crystal, symmetry, case, method, remark, density of states within about 0.4 eV of the Fermi level [states/eV per atom]
MnFeBr4, R-3m, "Se substituting for Br (next to 3 Mn), 1 in 16", r2SCAN+rVV10, "doubtful: the cells may be in different spin or electronic states, so their differences needn't come from the stated change", 0.390
purple plague (AuAl₂), -, "Ga_Al center, 1 of 16 replaced", vdW-DF2, -, 0.289
YAlC, Cmcm, "Ge substituting for Al, 1 in 12", HISS+SOC, -, 0.136
V6RhNi, Pm-3, -, MS-B86bl, -, 1.054